Task: estimate the r2SCAN meta-GGA result for triclinic Sr<sub>2</sub>(Se<sub>2</sub>O<sub>5</sub>)(SeO<sub>3</sub>) (P-1).
Answer: mean electron effective mass 2.80 electron masses

Q: What does r2SCAN meta-GGA give for cubic Li<sub>2</sub>RhGa (F-43m)?
A: The formation energy is -0.49 eV per atom.